{"formula": "bixbyite In2O3", "sg": "Ia-3", "case": "Se at the O position (Se_O), in the q = 0 charge state", "xc": "r2SCAN", "remark": "such values missed their lab check", "O 1s binding energy shift from the defect-free crystal in the initial-state approximation, for one atom 3.4 Å from the defect centre (lower value of 2 site types at this distance) [eV]": -0.05, "O 1s BE shift vs. defect-free bulk in the initial-state approximation (single atom 3.4 Å from the defect centre, higher-valued of 2 environments at this distance) [eV]": 0.06, "O 1s ΔBE (initial state, defective minus perfect crystal, 2-atom average at 3.6 Å from the defect center) [eV]": 0.06, "initial-state chemical shift of the oxygen 1s binding energy for one atom 4.3 Å from the centre of the defect, referenced to the perfect lattice [eV]": 0.27, "initial-state chemical shift of the oxygen 1s binding energy for one atom 4.4 Å from the centre of the defect, referenced to the perfect lattice [eV]": 0.22, "initial-state chemical shift of the oxygen 1s binding energy for one atom 4.5 Å from the centre of the defect, referenced to the perfect lattice [eV]": 0.25}
{"formula": "m-ZrO2", "case": "N–Si defect pair (N_O–Si_Zr), net charge -1, at the O lattice position having 4 Zr atoms 2.15 to 2.27 Å away", "xc": "r2SCAN", "remark": "such values missed their lab check", "initial-state chemical shift of the oxygen 1s binding energy for one atom 3.2 Å from the centre of the defect, referenced to the perfect lattice [eV]": -0.78, "initial-state chemical shift of the oxygen 1s binding energy for one atom 3.4 Å from the centre of the defect, referenced to the perfect lattice [eV]": -0.11, "initial-state chemical shift of the oxygen 1s binding energy for one atom 3.6 Å from the centre of the defect, referenced to the perfect lattice [eV]": -0.29, "initial-state chemical shift of the oxygen 1s binding energy for one atom 3.9 Å from the centre of the defect, referenced to the perfect lattice [eV]": -0.20, "initial-state chemical shift of the oxygen 1s binding energy for one atom 4.8 Å from the centre of the defect, referenced to the perfect lattice [eV]": -0.37, "initial-state chemical shift of the oxygen 1s binding energy for one atom 5.1 Å from the centre of the defect, referenced to the perfect lattice [eV]": -0.35}
{"formula": "ordered Hf0.5Zr0.5O2", "sg": "Pc", "case": "Si–Si defect pair (Si_Hf–Si_Hf), defect with net charge 0 in the polar orthorhombic polymorph, (001) planes occupied alternately by hafnium and zirconium", "xc": "r2SCAN", "remark": "such values missed their lab check", "initial-state chemical shift of the oxygen 1s binding energy for one atom 1.1 Å from the centre of the defect, referenced to the perfect lattice [eV]": -0.37, "initial-state chemical shift of the oxygen 1s binding energy for one atom 1.7 Å from the centre of the defect, referenced to the perfect lattice [eV]": -0.59, "initial-state chemical shift of the oxygen 1s binding energy for one atom 2.1 Å from the centre of the defect, referenced to the perfect lattice [eV]": -0.19, "initial-state chemical shift of the oxygen 1s binding energy for one atom 2.4 Å from the centre of the defect, referenced to the perfect lattice [eV]": 0.08, "initial-state chemical shift of the oxygen 1s binding energy, referenced to the perfect host, for the atom with the 3rd highest value among 3 distinct kinds located 2.7 Å from the centre of the defect [eV]": -0.15, "initial-state ΔE_B(O 1s) w.r.t. perfect crystal (one atom at r = 2.7 Å from defect center, 2nd highest value of 3 site types at this r) [eV]": 0.17}
{"formula": "α-quartz SiO2", "sg": "P3_221", "case": "Ge at the Si position (Ge_Si), in the q = 0 charge state", "xc": "r2SCAN", "remark": "such values missed their lab check", "O 1s ΔBE (initial state, defective minus perfect crystal, 4-atom average at 1.7 Å from the defect center) [eV]": 0.22, "O 1s ΔBE (initial state, defective minus perfect crystal, 4-atom average at 3.5 Å from the defect center) [eV]": 0.05, "O 1s ΔBE (initial state, defective minus perfect crystal, 2-atom average at 3.6 Å from the defect center) [eV]": 0.02, "initial-state chemical shift of the oxygen 1s binding energy for one atom 4.0 Å from the centre of the defect, referenced to the perfect lattice [eV]": 0.01}